LAK ΔSCF on r2SCAN geometries run on amorphous In-Zn-O with In:Zn = 1:1, O atom (of those within 4 Å) whose 1s level changes most at an O vacancy (charge +2) (remark: not checked against measurements; a learned potential made the glass; some sites aren't minima in HSE06; some sites include a lasting rearrangement of the glass) finished: scatter (1σ) of the core-level O 1s binding-energy shift (over 32 sites) = 0.40 eV
LAK ΔSCF on r2SCAN geometries run on amorphous mixed oxide of indium, gallium and zinc in the atomic proportions 3:2:1, O atom (of those within 4 Å) whose 1s level changes most at an O vacancy holding one H (charge +1) (remark: not checked against measurements; a learned potential made the glass; some sites include a lasting rearrangement of the glass) finished: scatter (1σ) of the core-level O 1s binding-energy shift (over 25 sites) = 0.56 eV